{"formula": "Na2La2SbCl5", "sg": "I4/mmm", "case": "at 0.5 GPa", "xc": "GW (G₀W₀@r²SCAN)", "theoretical lowest direct bandgap [eV]": 0.504}